Simulation summary

Compound, Theory, Remark, "d_min(Ni–Si), adsorbate Ni to surface Si [Å]", Nearest-neighbour distance from adsorbate Ni to surface Ni [Å], "d_min(C–Si), adsorbate C to surface Si [Å]", "d_min(C–Ni), adsorbate C to surface Ni [Å]", Longest nickel-carbon bond length in the adsorbate [Å], Longest carbon-carbon bond length in the adsorbate [Å]
Ni(cyclo[CCHCHCHCH])(CH2CHCH2) adsorbed on Ni/Si-terminated NiSi(010) (axes b < a < c), rev-vdW-DF2, "an adsorbate's ring lies on the surface, and has nearly left its metal", 2.26, 2.56, 1.93, 2.18, 2.05, 1.50